Computed values

With r²SCAN on r²SCAN+rVV10 geometries, we obtain for a C atom (in C5O5W; bonded to O and W; C-O 1.13 Å, C-W 2.04 Å) of the adsorbed product of the step W(CO)6 → W(CO)5* + CO* on clean Pt(111) (coverage 0.94 per nm²) (remark: the program warned about the relaxation's electronic state; the product may have lower forms; a charge-transfer final state, so the main line may lie higher) a Bader charge of C with the core hole (hole charge included) of 0.31 e and a number of electrons gained by the adsorbate on core-hole formation from Bader analysis, which overestimates the charge transfer of 0.96.